Computed values

Q: What does PBE0 give for CsCl-type muriate of potash?
A: The theoretical band gap E_g is 7.32 eV.
Measurements on KCl (Fm-3m) find a band gap of 8.4 eV (direct).

Q: What does PBEsol give for the (110) surface of L10 NiFe in P4/mmm (7.0 Å film)?
A: The average nearest-neighbor distance is 2.429 Å, the slab thickness between the outermost nuclei is 5.205 Å and the shortest interatomic distance is 2.420 Å.

Task: estimate the HSEsol result for GaScMgC2 in P-4m2.
Answer: theoretical band gap E_g 1.25 eV

Q: What does r²SCAN give for a neutral Al vacancy in ZnGaAlO4 in Imma (28-atom cell)?
A: The theoretical largest eigenvalue gap in the neighborhood of the Fermi level is 2.696 eV and the theoretical E_gap (HOMO-LUMO) is 0.000 eV.